First-principles data

| Crystal | Case | Theory | Remark | Result |
|---|---|---|---|---|
| GeCl4 on the (101) face of low-cristobalite SiO2 bearing 4.9 single silanol groups per nm² | molecular adsorption, coverage 0.61 nm⁻² | r²SCAN+rVV10 | - | net Bader charge on the adsorbate 0.01 e; vacuum level shift on adsorption 0.03 eV |
| Al(C2H5)Cl adsorbate on the Al/Rh-terminated RhAl(110) facet | - | rev-vdW-DF2 | - | net Bader charge on the adsorbate 0.40 e; work function change on adsorption (one adsorbate per 1.01 nm²) -0.05 eV; highest harmonic wavenumber of the adsorbate 2966 cm-1 |
| GaMe3 adsorbed on bare Ir(111) | coverage 0.98 per nm², intact | r²SCAN+rVV10 | at best metastable, as a reacted form is lower in r2SCAN+rVV10 | net Bader charge on the adsorbate 0.16 e; work function change on adsorption -1.08 eV |
| Al(iPr-amd) adsorbed on Al-terminated θ-CuAl2(001) | iPr-amd: N,N'-diisopropylacetamidinate | rev-vdW-DF2 | - | net Bader charge on the adsorbate -1.31 e; work function change on adsorption (one adsorbate per 1.83 nm²) -0.56 eV; highest harmonic wavenumber of the adsorbate 3023 cm-1 |
| SiH(NMe2)3 adsorbed on bare NiSi(010), in the setting Pnma, whose b is the shortest axis | molecular adsorption, coverage 0.89 nm⁻² | r²SCAN+rVV10 | the thin slab distorts; the surface is metastable, as it has a lower form; at best metastable, as a reacted form is lower in r2SCAN+rVV10 | net Bader charge on the adsorbate -0.17 e; work function change on adsorption -1.46 eV |
| OH adsorbed on Si0.5Ge0.5(100), with OH on each dimer's Si and H on its Ge, on alternate sides of the row | molecular adsorption, coverage 0.82 nm⁻² | r²SCAN+rVV10 | one random arrangement of the alloy; a bond of the surface opens | net Bader charge on the adsorbate -0.84 e; vacuum level shift on adsorption 0.17 eV; magnitude of the adsorbate's Hirshfeld spin moment 0.00 μB |
| Si2H6 adsorbed on TiN(111), with a full layer of O in the places of the next N | coverage 1.08 per nm², intact | r²SCAN+rVV10 | an idealized termination; at best metastable, as a reacted form is lower in r2SCAN+rVV10; some Bader basins are ill defined | net Bader charge on the adsorbate 0.02 e |
| WF6 adsorbed on bare monoclinic HfO2(001) | coverage 0.95 per nm², intact | r²SCAN+rVV10 | the surface is metastable, as it has a lower form; at best metastable, as a reacted form is lower in r2SCAN+rVV10; a bond of the surface opens | net Bader charge on the adsorbate -0.75 e; vacuum level shift on adsorption 0.20 eV |